DFT results

| compound | case | method | remark | initial-state As 3d binding-energy shift caused by the defect (one atom 0.0 Å from the defect's centre) [eV] | initial-state Ga 2p binding-energy shift caused by the defect (mean over 2 atoms 2.4 Å from the defect's centre) [eV] | initial-state Ga 2p binding-energy shift caused by the defect (one atom 2.5 Å from the defect's centre) [eV] | initial-state O 1s binding-energy shift caused by the defect (one atom 3.0 Å from the defect's centre) [eV] | initial-state O 1s binding-energy shift caused by the defect (one atom 3.4 Å from the defect's centre) [eV] | initial-state O 1s binding-energy shift caused by the defect (one atom 3.6 Å from the defect's centre) [eV] |
|---|---|---|---|---|---|---|---|---|---|
| HfO2 on (110) GaAs | As dangling bond (backed by three Ga) (charge -1; 0.7 Å into the GaAs from the interface; nearest its centre are As at 0.0 Å, Ga at 2.4 Å and Ga at 2.4 Å) in a stack | PBEsol on HSE06 geometries | atoms' shifts narrowly missed their lab check; one small model of the interface | -0.86 | -0.43 | -0.35 | -0.27 | -0.32 | -0.31 |